Computed values

| Crystal | Symmetry | Method | Result |
|---|---|---|---|
| silver cadmium gallium fluoride (Ag2CdGaF8) | P2/m, no. 10 | r2SCAN | mean Bader basin volume (Ag) 17.1 Å³; mean Bader basin volume (Cd) 15.5 Å³; mean Bader basin volume (Ga) 6.6 Å³; mean Bader basin volume (F) 14.4 Å³ |
| BaRh4Sn6 | I-42m | r2SCAN | mean interband ε2 from 800 to 2500 nm 15 |
| uranium chromium phosphide (UCr5P3) | P21/m, no. 11 | r2SCAN | formation energy -0.6 eV/atom |
| cesium lithium indium chloride (Cs2LiInCl6) | R-3m, no. 166 | r2SCAN + SOC | valence spin splitting 0.00 meV; valence spin splitting coefficient α 0.00 eV Å; conduction spin splitting 0.00 meV; conduction spin splitting coefficient α 0.00 eV Å |
| Sr-Cu-In compound SrCuIn5 | P4/mmm, no. 123 | r2SCAN | permittivity at 633 nm (ε1) -23; permittivity at 633 nm (ε2) 21 |
| Hf5Si4 | P41212 | r2SCAN | volume 18 Å³/atom |
| NiZr2Te4 | Cm | r2SCAN+rVV10 | elastic constant (C44) 46.0 GPa; elastic constant (C55) 42.4 GPa; elastic constant (C66) 24.7 GPa; elastic constant (C15) -5.6 GPa; elastic constant (C25) 6.0 GPa; elastic constant (C35) -4.6 GPa |
| La-Mg-Pd compound LaMgPd6 | P4/mmm, no. 123 | r2SCAN | plasma frequency 3.85 eV; rms Fermi velocity 3.66 ×10⁵ m/s; resistivity times mean free path 14.7 ×10⁻¹⁶ Ω m²; lowest plasma frequency 3.68 eV; highest plasma frequency 3.94 eV; resistivity times mean free path along best axis 14.5 ×10⁻¹⁶ Ω m² |